formula	case	theory	remark	energy change from the stoichiometric interface (relative to O2 and N2 at 0 K, uncorrected) [eV per O replaced]
MFM capacitor at V = 0 (film: Pca21 Hf0.5Zr0.5O2 (001), both electrodes: TiN (111) with Ti termination)	8 cation planes thick, ordered alloy, rock-salt TiN strained to fit the film, abrupt single-domain model, polarization counted from cubic fluorite, with 1/2 O removed and 1/2 N added for each outermost cation at its top interface, polarized away from the top interface	r2SCAN+rVV10	not checked against measurements; the film became distorted at an interface; the reference film became distorted at an interface; includes any change in the interface's reconstruction	1.99